Calculations on a substitutional lead impurity at the germanium site (PbGe) in zinc-blende Ge₀.₅Si₀.₅ (F-43m) (ordered approximant, 1×10²⁶ neutral defects/m³) with PBEsol (partly with r²SCAN force constants) + T-matrix and Boltzmann transport (remark: the same calculation in r2SCAN missed its lab check; the real, disordered material conducts heat much less well) yield a LTC at 300 K with a 20 nm boundary MFP of 7.55 W/(m K), a LTC at 300 K with a 100 nm boundary MFP of 15.1 W/(m K) and a LTC at 300 K with a 1000 nm boundary MFP of 24.3 W/(m K). With r²SCAN, we obtain for Hf-doped β-Ga₂O₃ (C2/m, 4.17% of Ga sites substituted, 1.6×10²¹ cm⁻³) (r2SCAN cell dimensions of the dopant-free crystal, periodic neutral dopants on 6-coordinate sites with O ligands, local point group m, spin-orbit effects excluded) (remark: the same calculation in HSE06 missed its lab check) a Burstein–Moss shift of the undoped host at the same electron concentration in the rigid-band approximation of 1.370 eV, an optical mass m_opt of the unperturbed host bands filled to the same electron concentration of 0.485 m_e and an unscreened Drude plasma frequency of the pure host with equivalent rigid-band electron doping of 2.12 eV. With r²SCAN+rVV10, we obtain for the band of the skeletal bend at CH bonded to two C and Hf (mixed with the skeletal bend at Hf bonded to five C, two N and O; bend of CH bonded to two C and Hf; the higher in wavenumber of 2 such; 2 modes per cell) at the reacting site before the step O-Hf(C5H5)(NMe2)2* → O-HfH(C5H5)(NMe2)* + MeN=CH2 (earlier: HfCp(NMe2)3 binds at O-H and loses NMe2 as HNMe2) on α-cristobalite SiO₂(101) surface with 4.9 single silanol groups per nm² (A_cell = 1.6 nm²) (remark: such values missed their lab check in r2SCAN+rVV10) a mean harmonic wavenumber weighted by IR intensity of 862 cm^-1. Calculations on Mo(CO)₆ on the bare p(2×2)-reconstructed Ge(100) surface with buckled dimers (intact molecule, surface coverage 0.78 nm^-2) with HSE06-D3//r²SCAN+rVV10 (remark: the same calculation in r2SCAN+rVV10 missed its lab check; at best metastable, as a reacted form is lower in r2SCAN+rVV10) yield an adsorbate binding energy Eb (more negative = stronger binding) of -0.69 eV. Calculations on Si dangling bond back-bonded to two Si and one O near the interface of the HfO₂/SiO₂/Si(001) stack (0.6 Å into the Si from interface 1, the upper (001) face of Si against SiO2, total charge +1, reaction: Si-H + H in a bond of the channel → bare Si + H2) with HSE06 + transition-state theory with a kT/h prefactor (remark: one path at one site in one model; this method missed its lab check) yield a log10 of the ZPE-corrected reverse rate constant in s⁻¹ at 125 °C of 3.8 and a log10 of the ZPE-corrected reverse rate constant in s⁻¹ at 400 °C of 7.8. Calculations on the metal-to-metal interface of bcc W(110) with an interfacial B dose of 7 × 10¹⁴ at/cm² (stack order bottom → top, close-packed rows ∥) with r²SCAN + Landauer transport (remark: this method missed its lab check on sharp joins of pure metals; an idealized interface) yield an areal resistance of 0.498 fΩ m², a 1 − T̄ (T̄ = mean electron transmission probability) of 28.5 % and a Landauer conductance per unit cross-sectional area of 0.5724 ×10¹⁵ S/m². With ωB97M-V/SMD//B3LYP-D4 with no outer waters and a literature proton hydration energy, we obtain for the aqueous-phase complexation reaction TaO(OH)₃(H₂O)₂ + H₂NSO₃⁻ + H⁺ ⇌ Ta(H₂NSO₃)(OH)₄(H₂O) + H₂O (ligand, in any protonation state: sulfamate) (remark: not checked against measurements, and ωB97M-V/SMD's mean absolute error on binding constants is 8.1 log units) a logarithmic equilibrium constant log K at 25 °C of 2.4 and a ΔG° of reaction at 25 °C of -14.0 kJ/mol. With PBEsol on r²SCAN geometries, we obtain for the I2 stacking fault on (0001) in AlN (P63mc) a fault energy per unit area of 196 mJ/m². With harmonic transition-state theory on rev-vdW-DF2, we obtain for SiC(ads) → C(ads) + Si(ads) over Al-terminated Al₃Ti (110) (remark: this method missed its lab check on barriers) a log10 of the forward rate coefficient in s⁻¹ at 200 °C of 2.2, a log10 of the forward rate coefficient in s⁻¹ at 300 °C of 4.1, a log10 of the forward rate coefficient in s⁻¹ at 400 °C of 5.4 and a log₁₀(k_−1/s⁻¹), reverse step, per site with θ = 1 for each reacting adsorbate, T = 300 °C of 9.5. Calculations on the etch step *OH + *OH → *O + H2O(g) (H2O forming from OH and a neighbouring OH; once the site has reacted with 2 HF) on α-Al₂O₃ (0001), clean surface (A = 1.37 nm² per surface cell) with HSE06-D3(BJ)//r²SCAN+rVV10 (remark: not checked against measurements; the initial surface may have a lower form) yield a reaction barrier of 1.52 eV and an energy barrier of the back reaction from the adsorbed products of 0.04 eV. Calculations on GaN (wurtzite), In content 8.33% of cation sites ((0001) film, -1% biaxial strain, one Ga₄₄In₄N₄₈ SQS, single-domain) with DFT-LDA (remark: not checked against measurements) yield a stiffness tensor element c11 of 366 GPa, a stiffness tensor element c12 of 151 GPa, a stiffness tensor element c13 of 106 GPa, a stiffness tensor element c33 of 409 GPa and a stiffness tensor element c44 of 89 GPa. Calculations on the etch step (*Si)SiCl3 + HCl(g) → *SiH + SiCl4(g) (HCl breaking the last Si-Si back bond; once the site has reacted with 2 HCl) on Si(100)(2×1)-Cl, one Cl atop each dimer atom (A = 1.18 nm² per surface cell) with HSE06-D3(BJ)//r²SCAN+rVV10 (remark: r2SCAN+rVV10 missed its lab check on barriers; a higher saddle may lie on the way; a lower path may exist; includes the strain of a crowded layer; other bonds change too) yield an Ea from the adsorbed state of 1.79 eV, a relative energy of the transition state, with the separated reactants as zero of 1.62 eV, an energy barrier of the back reaction from the adsorbed products of 3.40 eV and an effective barrier including desorption, defined as the largest rise from any state to a later state of 1.81 eV. With r²SCAN, we obtain for V_O with added F near the a-Al₂O₃/a-InGaZnO₄ interface (at a depth of 5.1 Å in amorphous Al₂O₃ from interface 2) (remark: one site in one model; shallow levels aren't counted) a most stable charge state over the full EF range of the a-InGaZnO₄ bandgap of 1 e. With rev-vdW-DF2, we obtain for the AlH(Me-amd) fragment at the Al/Co-terminated CoAl (110) surface (Me-amd: N,N'-dimethylacetamidinate) a q_Bader(ads) of 0.75 e, an adsorption-induced work function change at a coverage of one adsorbate per 0.91 nm² of -1.65 eV and a highest adsorbate normal-mode frequency (harmonic approximation) of 3057 cm^-1. Calculations on an O atom (bonded to 1 In, 2 Ga and 1 Zn; 3.39 Å from the defect) at interstitial H (charge -1; as H on metal; nearest metals Ga at 1.7 Å, Zn at 1.9 Å, Ga at 2.4 Å, Ga at 2.6 Å and Ga at 3.2 Å) in a-InGaZnO₄ obtained at a quenching rate of 3 K ps⁻¹ with LAK on r²SCAN geometries (remark: such values missed their lab check; a learned potential made the glass; usually not the lowest form at this charge) yield a ¹⁷O quadrupolar coupling constant C_Q of -2.04 MHz. With harmonic transition-state theory on rev-vdW-DF2, we obtain for the reaction MoO(OH)Cl2* → MoO2Cl2* + H* on Si-terminated hexagonal MoSi2(10-11) (remark: this method missed its lab check on barriers) a log10 of the forward rate coefficient in s⁻¹ at 200 °C of 7.6, a log10 of the forward rate coefficient in s⁻¹ at 300 °C of 8.5, a log10 of the forward rate coefficient in s⁻¹ at 400 °C of 9.2 and a log₁₀(k_−1/s⁻¹), reverse step, per site with θ = 1 for each reacting adsorbate, T = 300 °C of 1.7.